1. BaSrPuN3 (space group C2/c): DFT-r2SCAN energy separation between the spin-up and spin-down valence band maxima 0.30 eV, CBM offset between the two spin channels 0.67 eV
2. CmBr2F (space group R3m): r2SCAN+rVV10 energy separation between the spin-up and spin-down valence band maxima 0.15 eV, CBM offset between the two spin channels 0.51 eV
3. K2Li2NpS4 (space group C2/m): DFT-r2SCAN energy separation between the spin-up and spin-down valence band maxima 0.80 eV, CBM offset between the two spin channels 0.93 eV
4. BiMnO3 (space group Pnma): r2SCAN+U energy separation between the spin-up and spin-down valence band maxima 0.73 eV, CBM offset between the two spin channels 1.96 eV
5. Ba3NbO6 (space group P1): DFT-r2SCAN energy separation between the spin-up and spin-down valence band maxima 0.08 eV, CBM offset between the two spin channels 2.80 eV
6. RbK2CeCl6 (space group P2_1/c): r2SCAN+U energy separation between the spin-up and spin-down valence band maxima 2.26 eV, CBM offset between the two spin channels 0.83 eV
7. Cs2MnVS4 (space group Fddd): r2SCAN+rVV10 energy separation between the spin-up and spin-down valence band maxima 0.54 eV, CBM offset between the two spin channels 0.67 eV
8. CsPdP4O12 (space group P2_1): DFT-r2SCAN energy separation between the spin-up and spin-down valence band maxima 0.67 eV, CBM offset between the two spin channels 0.16 eV